cubic quadruple perovskite CdMn7O12 / PBEsol+U / average DOS within approximately ±0.4 eV of the Fermi level 0.145 states/eV per atom / near-EF spin polarization 100 % / largest atomic spin magnetic moment 3.977 Bohr magnetons
AuV (P4/nmm, no. 129), neutral vanadium vacancy, 32-atom supercell / r2SCAN / average DOS within approximately ±0.4 eV of the Fermi level 0.975 states/eV per atom